Computed values

indium phosphide (InP), (110)-oriented surface, 10.5 Å film
functional: HSE06@PBE
electron affinity χ: 4.0 eV
observed: electron affinity 4.38 eV (single crystal, (110) face, photoelectric threshold minus gap)

ordered Hf0.5Ti0.5O2(001) surface (space group No. 12), 13.1 Å film
functional: r²SCAN
electron affinity χ: 3.4 eV

BeMgO2(11-20) surface (space group No. 156), 7.6 Å film
functional: HSE06@PBE
electron affinity χ: 1.7 eV

ordered In0.5Ga0.5P0.5As0.5(11-20) surface (space group No. 160), 8.1 Å film
functional: HSE06
electron affinity χ: 3.6 eV

ordered MoS1.5Se0.5 (space group No. 6), 2D slab, 2 layers
functional: SCAN
remark: doubtful
electron affinity χ: 5.0 eV

silicon (Si), (111)-oriented surface, 6.3 Å film, hydrogen-capped
functional: PBE0@PBE
electron affinity χ: 2.9 eV

MgHf2O5(001) surface (space group No. 63), 10.5 Å film
functional: GGA-PBE
electron affinity χ: 1.9 eV

ordered In0.5Al0.25Ga0.25Se0.5Te0.5 (space group No. 6), 2D slab, 1 layer
functional: HSE06@PBE
remark: doubtful
electron affinity χ: 4.2 eV

akimotoite (MgSiO3) (space group R-3), (0001) surface, 9.1 Å film
functional: PBEsol+D3
electron affinity χ: 0.8 eV

O'3-sodium nickel oxide(100) surface, 5.0 Å film
functional: GGA-PBEsol
remark: doubtful: the cells may differ in a second way, such as a distortion that only some of them made, so their differences needn't come from the stated change
electron affinity χ: 6.2 eV

In2PSb (space group P3m1), (11-20) surface, 6.5 Å film
functional: LDA
electron affinity χ: 4.6 eV

BiSbTe3 (space group C2/m), sheet, 1 layer
functional: PBE+D3(BJ)
electron affinity χ: 4.2 eV